First-principles data

| Crystal | Symmetry | Case | Theory | Remark | Result |
|---|---|---|---|---|---|
| tetragonal Hf-Ru-Ir compound Hf3Ru2Ir | #123 | - | v2-sregTM | - | density of states N(E) averaged over approximately EF ± 0.4 eV 0.552 states/eV per atom |
| monoclinic mercury zinc sulfide HgZnS2 | #8 | - | Stillinger-Weber (force field) | - | isotropic shear modulus μ (Hill approximation) 23.65 GPa; E_Hill 64.27 GPa; Poisson's ratio (Hill) 0.359; speed of sound (longitudinal, polycrystalline) 4.181 km/s; transverse elastic wave velocity in the polycrystal 1.963 km/s; θD from the mean sound velocity 233.6 K |
| monoclinic Ta-V-Pd compound TaVPd | #11 | superlattice with a 2 + 2 repeat | AM05 | doubtful: it includes the strain energy of another functional's geometry | enthalpy of formation -0.19 eV/atom |
| trigonal HfNbS2Te2 | #156 | - | r²SCAN+rVV10 | - | density of states N(E) averaged over approximately EF ± 0.4 eV 0.465 states/eV per atom; isotropic shear modulus μ (Hill approximation) 23.46 GPa; E_Hill 57.18 GPa; elastic stiffness c11 108.5 GPa; elastic stiffness c12 22.33 GPa; elastic stiffness c13 10.12 GPa |
| CsKCAs2 | Cm | 3 + 3 superlattice | PET-OMAD-S (machine-learned potential) | - | enthalpy of formation 0.07 eV/atom |
| orthorhombic calcium lanthanum copper germanide CaLaCu2Ge4 | #38 | - | HISS | - | density of states N(E) averaged over approximately EF ± 0.4 eV 0.224 states/eV per atom |
| SrMgPH | P-6m2 | - | DFT-HSE06 | doubtful: the cell's symmetry or starting geometry may have kept it from a lower structure | enthalpy of formation -0.86 eV/atom |
| AuAg2S2 | I4/mmm | - | DFT-PBEsol | - | volume 19.8 Å^3/atom |